DFT results

Mo/o-ZrO2/Mo stack in short circuit ((001)-oriented Pca2_1 film, (110)-oriented metal), 8 cation planes thick, bcc Mo strained to fit the film, abrupt single-domain model, polarization counted from cubic fluorite, with 1/2 O removed and 1/2 F added for each outermost cation at its top interface
functional: r2SCAN+rVV10
remark: not checked against measurements
difference between the polarities in the two interfaces' mean electron barrier (polarized up minus down): 0.14 eV
energy difference between the polarities (polarized up minus down): -0.16 J/m²
voltage on the top electrode that makes both polarities equally stable (to first order): 0.14 V

CaTiO3 perovskite with combined Bi_Ca and K_Ca substitution (1 and 1 per 8 f.u.), most stable configuration found, relaxed to zero stress, Pmm2, apc ≤ bpc ≤ cpc
functional: r2SCAN+rVV10
remark: not checked against measurements; the perovskite cell's tilts and polarity may come from its cation order; functionals give different space groups; the cell is polar, so this may be a frozen ferroelectric's response; includes local shifts around the defects
ionic polarization from formal charges: 36.5 μC/cm²

Cu(110) (clean surface), ordered monolayer of the carboxylic acid C13H26O2 (R-COOH → RCOO* + ½ H2, R = dodecyl), 1-molecule cell, 5.58 molecules/nm²
functional: r2SCAN+rVV10 on rev-vdW-DF2 geometries
remark: not checked against measurements; a thicker slab binds a little more weakly
reaction energy per molecule (from the uncoated surface and the gas, negative if favourable): -2.34 eV

cyclo[CH(SiI)CHCHCHCH] species on Si-terminated C49-TiSi2(021) (indexed in the a < c < b cell)
functional: rev-vdW-DF2
remark: some starts fell apart, so it may be short-lived
net Bader charge on the adsorbate: -1.09 e
work function change on adsorption (one adsorbate per 1.36 nm²): -0.31 eV
highest harmonic wavenumber of the adsorbate: 3110 cm-1

amorphous InGaZnO_x (In/Ga/Zn molar ratio 1/4/1), O atom (bonded to 1 In, 1 Ga and 1 Zn; 3.21 Å from the defect) at an O vacancy holding two H (charge +2; as one H on metal and a hydroxyl; the missing O was bonded to 1 In, 1 Ga and 2 Zn; nearest metals Zn at 1.9 Å, Zn at 2.0 Å, Ga at 2.2 Å, In at 2.4 Å and Ga at 3.5 Å)
functional: HSE06 on r2SCAN geometries
remark: such values missed their lab check; a learned potential made the glass; the structure isn't a minimum in HSE06
quadrupole coupling C_Q of ¹⁷O: 4.63 MHz

one adsorbed Ta atom on an Ir(100) substrate
functional: r2SCAN+rVV10
remark: this method missed its lab check on metal adatoms
adsorption energy from the free atom (negative if bound): -9.495 eV

sublimation 1/2 Ga2(C7H10F6NO2)2(Me)4(s) → GaC9F6H16NO2(g) (C7H10F6NO2 has SMILES COCCNCC([O-])(C(F)(F)F)C(F)(F)F), P21/c molecular solid, 2 f.u. in each primitive cell, hypothetical packing borrowed from the analogous indium compound
functional: PBE0-D4//rev-vdW-DF2
remark: the same calculation in rev-vdW-DF2 missed its lab check on differences between like compounds; the molecule's bonds changed as the crystal relaxed, so its structure may be wrong; the molecule's bonding changes as it leaves the crystal
sublimation enthalpy at 298 K: 92.1 kJ/mol

C_Hf near the a-HfO2/a-SiO2 interface, z = 0.1 Å into a-SiO2 (z = 0 at interface 2), bonding neighbors: 7 O
functional: HSE
remark: one site in one model; a metastable level; includes a wider rearrangement of the stack; not converged with the cell's size; this method missed its lab check; includes rebonding
vertical level above valence band of amorphous HfO2 (charge -1 to 0): 2.96 eV
relaxation energy after the vertical transition (charge -1 to 0): 1.71 eV
mass-weighted displacement ΔQ between the charge states (0/-1): 17.5 amu^½ Å

CH2CHC* → CHCHC* + H* on Rh(100)
functional: harmonic transition-state theory on r2SCAN+rVV10//rev-vdW-DF2
remark: the same calculation in rev-vdW-DF2 missed its lab check on barriers
log10 of the forward rate constant in s⁻¹ (200 °C): 6.5
log10 of the forward rate constant in s⁻¹ (300 °C): 7.6
log10 of the forward rate constant in s⁻¹ (400 °C): 8.4
log10 of the backward rate constant in s⁻¹ (300 °C, per site at unit coverages): 7.0

zinc-blende GaP, Pd_Ga, N↑ − N↓ equivalent to 1 μB at q = -2 and 0 μB at q = -3
functional: DD-r2SCAN
remark: such values missed their lab check
vertical emission energy if radiative (electron capture at charge -2): 0.16 eV
vertical photoionization energy (electron release from charge -3): 0.50 eV
vertical emission energy if radiative (hole capture at charge -3): 1.85 eV
vertical photoionization energy (hole release from charge -2): 2.19 eV

single Ga atom adsorbed on monolayer 1T-ZrS2
functional: transition-state theory on rev-vdW-DF2 with r2SCAN+rVV10's prefactor
remark: the same calculation in r2SCAN+rVV10 missed its lab check on barriers; only a scale, as the barrier is under 3 kT
rate per path of hopping in the easiest direction (250 °C): 1e+11 s⁻¹
rate per path of hopping in the easiest direction (400 °C): 1.9e+11 s⁻¹

amorphous In-Ga mixed oxide with a molar In-to-Ga ratio of 2:1, O atom (bonded to 3 In and 1 Ga; 3.92 Å from the defect) at interstitial H (charge -1; as H on metal; nearest metals In at 2.0 Å, In at 2.0 Å, Ga at 3.0 Å, Ga at 3.2 Å and In at 3.5 Å)
functional: r²SCAN
remark: such values missed their lab check; a learned potential made the glass; usually not the lowest form at this charge; includes a lasting rearrangement of the glass
quadrupole coupling C_Q of ¹⁷O: 2.29 MHz
field-gradient asymmetry η: 0.34